Task: estimate the PBEsol result for the band of the Si-O stretch of O bonded to Hf and Si (mixed with the motion of the slab's own bonds; the lower in wavenumber of 2 such; one mode per cell) at the reacting site before the step O-H* + (O)2Hf(C5H5)(NMe2)* → (O)3Hf(C5H5)* + HNMe2 (earlier: HfCp(NMe2)3 binds at O-H and loses NMe2 as HNMe2, then the grafted group loses NMe2 as HNMe2 to another O-H) on a-SiO2 (4.1 OH/nm²) (slab model with a cell area of 1.5 nm²) (remark: not checked against measurements; one small patch, and a learned potential made the glass; rough, from few k-points).
Answer: infrared intensity (per cell, summed over both in-plane directions) 1500 km/mol